Formula & Case & Theory & Remark & Change in the mean binding-energy difference O 1s less Zn 2p (relative to crystalline ZnO, highest of 7 quenched samples) [eV] & Scatter (1σ) of the change in the mean binding-energy difference O 1s less Zn 2p (over 7 quenched samples) [eV] \\
\hline
amorphous In-Zn oxide (In:Zn = 1:2) & defect-free & r2SCAN ΔSCF & such values missed their lab check; a learned potential made the glass & -0.45 & 0.05 \\
amorphous In-Zn-O with In:Zn = 1:3 & pristine & r2SCAN ΔSCF & such values missed their lab check; a learned potential made the glass & -0.44 & 0.05 \\